{"formula": "ordered KCaI2.5Br0.5", "sg": "Amm2", "xc": "SCAN", "remark": "doubtful: it includes the strain energy of another functional's geometry", "enthalpy of formation [eV atom⁻¹]": -1.99}
{"formula": "PbZn5S4Te2", "sg": "Cm", "xc": "PBEsol+D3", "remark": "doubtful: it includes the strain energy of another functional's geometry", "enthalpy of formation [eV atom⁻¹]": -0.46}
{"formula": "ordered Ag3AuTe1.5Se0.5", "sg": "R3", "xc": "r2SCAN+D4", "remark": "doubtful: it includes the strain energy of another functional's geometry", "enthalpy of formation [eV atom⁻¹]": -0.07}
{"formula": "CdNbPt2", "sg": "P4/mmm", "xc": "HSE06", "enthalpy of formation [eV atom⁻¹]": -0.66}